First-principles data

formula & space group & case & theory & remark & result \\
\hline
Y$_{3}$Ir$_{2}$PdSn$_{3}$ & P$\bar{6}$2m & Mössbauer signal from 193Ir nuclei & r2SCAN & - & quadrupole splitting (Ir) 6.62 mm/s; field gradient Vzz (Ir) 43.0 ×10²¹ V/m²; field gradient's asymmetry (Ir) 0.00 \\
Na$_{3}$B$_{3}$O$_{5}$(OH)$_{2}$ & Pnma & temperature: 300 K & r2SCAN & - & four phonon percent of heat carrying phonons scattering 10; tunnelling percent of conductivity 21 \\
Co$_{2}$PdNb$_{4}$Se$_{12}$ & C2/m & p-type carriers & r²SCAN + SOC & The undoped crystal's own electrons and holes change the coefficient by 10 μV/K or more up to 10²⁰ per cm³ at 300 K, up to 10²¹ at 600 K and up to 10²¹ at 900 K, and the second set's often at heavier doping and lower temperature too. Those values, of which some even have their sign reversed, hang on the overlap, and on giving electrons and holes the same relaxation time. r2SCAN can close a real gap & highest power factor over relaxation time (600 K) 2.1 ×10¹⁰ W/(m K² s); highest power factor over relaxation time (900 K) 2.2 ×10¹⁰ W/(m K² s) \\
BiCuF$_{6}$ & Fm$\bar{3}$m & - & r²SCAN+U & - & computed least direct gap 0.77 eV; computed band gap with spin-orbit coupling 0.68 eV \\
BaSrNiIr & R3m & - & r²SCAN+rVV10 & - & volume 32 Å³ per atom \\
PdCu$_{4}$Au$_{3}$ & Pmma & - & r2SCAN & - & field gradient's asymmetry (Pd) 0.35 \\
ordered Sb$_{2}$Se$_{2.25}$S$_{0.75}$ & P$\bar{1}$ & - & r²SCAN+rVV10 and r²SCAN & - & hole polaron mass 1.5 m_e \\
CdBiSb & P1 & - & r²SCAN+rVV10 & - & elastic constant (C56) 0.9 GPa \\